Simulation summary

Formula; Space group; Case; Method; Volume [Å³ per atom]
K2Li12S7; P-6, No. 174; -; r²SCAN; 16
Sn3SeS2; Cmc21, No. 36; -; r²SCAN; 27
RuOsBeO; P3m1, No. 156; -; r²SCAN; 10
CsGaO2; I-42d, No. 122; -; r²SCAN; 18
CaScS2; R-3m; -; r²SCAN; 20
PdSb6; R-3, No. 148; without spin polarization; r²SCAN; 27
Ir4GaGe3; Pm, No. 6; -; r²SCAN; 16
LiGa2; Imma, No. 74; -; GGA-PBEsol; 17